Calculated properties

Within hybrid DFT (HSE06), the aluminum–titanium complex (Al(Mg)–Ti(Mg)) in rocksalt magnesium oxide (charge 0, spin 3/2, about C2v symmetry, nucleus: O with 5 Mg at 2.00 to 2.10 Å and 1 Ti at 2.23 Å, 2.23 Å from the atom with the most spin, mean of 2 alike, the lower in isotropic coupling's size of 2 such) is found to have a smallest-magnitude principal value of the ¹⁷O hyperfine tensor of 0.81 MHz, a ¹⁷O principal hyperfine coupling constant (middle by magnitude) of -2.81 MHz, a ¹⁷O principal hyperfine coupling constant (largest in magnitude) of -2.97 MHz and a core spin-polarisation contribution to A_iso(¹⁷O) of 0.97 MHz.
Within hybrid DFT (HSE06), the zirconium–vacancy complex (Zr(Hf)–V(O)) in monoclinic hafnium oxide (charge +1, spin 1/2, on the O site with 3 Hf at a mean 2.08 Å, about C1 symmetry, nucleus: O with 3 Hf at 2.04 to 2.17 Å, 3.73 Å from the atom with the most spin) is found to have a smallest-magnitude principal value of the ¹⁷O hyperfine tensor of -6.80 MHz, a ¹⁷O principal hyperfine coupling constant (middle by magnitude) of -7.15 MHz, a ¹⁷O principal hyperfine coupling constant (largest in magnitude) of -11.8 MHz and a core spin-polarisation contribution to A_iso(¹⁷O) of 0.92 MHz.
Within hybrid DFT (HSE06), Cd on Al's site in alpha-Al2O3 (R-3c) (charge 0, spin 1/2, about C1 symmetry, nucleus: O with 3 Al at 1.83 to 1.95 Å and 1 Cd at 2.23 Å, 2.67 Å from the atom with the most spin) is found to have a smallest-magnitude principal value of the ¹⁷O hyperfine tensor of 4.10 MHz, a ¹⁷O principal hyperfine coupling constant (middle by magnitude) of 4.14 MHz, a ¹⁷O principal hyperfine coupling constant (largest in magnitude) of -30.0 MHz and a core spin-polarisation contribution to A_iso(¹⁷O) of 9.30 MHz.
Within hybrid DFT (HSE06), Sr on Ga's site in β-Ga2O3 (C2/m) (charge +2, spin 3/2, on the Ga site with 6 O at a mean 2.00 Å, about Cs symmetry, nucleus: O with 2 Ga at 1.88 to 2.04 Å and 1 Sr at 2.39 Å, with the most spin, mean of 2 alike) (remark: a lower, rearranged state exists; a state with opposed spins is lower; the ground state is unsure) is found to have a smallest-magnitude principal value of the ¹⁷O hyperfine tensor of -0.92 MHz, a ¹⁷O principal hyperfine coupling constant (middle by magnitude) of -1.36 MHz, a ¹⁷O principal hyperfine coupling constant (largest in magnitude) of -91.6 MHz and a core spin-polarisation contribution to A_iso(¹⁷O) of 25.7 MHz.
Within hybrid DFT (HSE06), the yttrium–hydrogen complex (Y(Zr)–Hᵢ) in baddeleyite (zirconia) (charge +1, spin 1/2, about C1 symmetry, nucleus: O with 3 Zr at 2.14 to 2.17 Å and 1 O at 2.31 Å, 2.31 Å from the atom with the most spin) (remark: a lower, rearranged state exists) is found to have a smallest-magnitude principal value of the ¹⁷O hyperfine tensor of 10.5 MHz, a ¹⁷O principal hyperfine coupling constant (middle by magnitude) of 11.5 MHz, a ¹⁷O principal hyperfine coupling constant (largest in magnitude) of -196 MHz and a core spin-polarisation contribution to A_iso(¹⁷O) of 59.4 MHz.
A technetium-for-germanium substitution (Tc(Ge)) in rutile germanium dioxide (P4₂/mnm) (charge +2, spin 1/2, about D2h symmetry, nucleus: O with 3 Ge at 1.87 to 1.92 Å, 4.4 Å from the atom with the most spin, mean of 8 alike) was studied in hybrid DFT (HSE06), where its smallest-magnitude principal value of the ¹⁷O hyperfine tensor equals 0.00 MHz, its ¹⁷O principal hyperfine coupling constant (middle by magnitude) equals -0.13 MHz, its ¹⁷O principal hyperfine coupling constant (largest in magnitude) equals -1.40 MHz and its core spin-polarisation contribution to A_iso(¹⁷O) equals 0.21 MHz.
C on O's site next to Sr on Hf's site in HfZrO4 (Pc) (polar orthorhombic phase, Hf and Zr in alternate (001) planes, charge +1, spin 1/2, on the O site with 2 Hf and 2 Zr at a mean 2.19 Å, about C1 symmetry, nucleus: O with 1 C at 1.39 Å, 2 Hf at 2.18 to 2.34 Å and 1 Zr at 2.31 Å, 1.39 Å from the atom with the most spin) was studied in hybrid DFT (HSE06) (remark: this charge is never the stable one), where its smallest-magnitude principal value of the ¹⁷O hyperfine tensor equals 2.83 MHz, its ¹⁷O principal hyperfine coupling constant (middle by magnitude) equals 4.83 MHz, its ¹⁷O principal hyperfine coupling constant (largest in magnitude) equals -40.1 MHz and its core spin-polarisation contribution to A_iso(¹⁷O) equals 10.4 MHz.
The niobium–zinc complex (Nb(Sn)–Zn(Sn)) in rutile tin dioxide (charge 0, spin 1/2, about Cs symmetry, nucleus: O with 2 Sn at 2.14 to 2.17 Å and 1 Zn at 2.27 Å, with the most spin) was studied in hybrid DFT (HSE06), where its smallest-magnitude principal value of the ¹⁷O hyperfine tensor equals 81.2 MHz, its ¹⁷O principal hyperfine coupling constant (middle by magnitude) equals 83.3 MHz, its ¹⁷O principal hyperfine coupling constant (largest in magnitude) equals -318 MHz and its core spin-polarisation contribution to A_iso(¹⁷O) equals 115 MHz.
A cadmium-for-silicon substitution (Cd(Si)) in α-quartz silica (charge +2, spin 2, about C2 symmetry, nucleus: O with 1 Si at 1.68 Å and 1 Cd at 2.13 Å, with the most spin, mean of 4 alike) was studied in hybrid DFT (HSE06) (remark: a lower, rearranged state exists; the ground state is unsure), where its smallest-magnitude principal value of the ¹⁷O hyperfine tensor equals 19.4 MHz, its ¹⁷O principal hyperfine coupling constant (middle by magnitude) equals 21.0 MHz, its ¹⁷O principal hyperfine coupling constant (largest in magnitude) equals -76.1 MHz and its core spin-polarisation contribution to A_iso(¹⁷O) equals 27.4 MHz.
Within hybrid DFT (HSE06), an antimony-for-lanthanum substitution (Sb(La)) in hexagonal lanthanum oxide (charge -1, spin 1/2, about Cs symmetry, nucleus: O with 1 Sb at 2.16 Å and 3 La at 2.34 to 2.48 Å, 2.16 Å from the atom with the most spin, mean of 2 alike) (remark: this charge is never the stable one) is found to have a smallest-magnitude principal value of the ¹⁷O hyperfine tensor of -14.1 MHz, a ¹⁷O principal hyperfine coupling constant (middle by magnitude) of -14.6 MHz, a ¹⁷O principal hyperfine coupling constant (largest in magnitude) of -52.1 MHz and a core spin-polarisation contribution to A_iso(¹⁷O) of 10.2 MHz.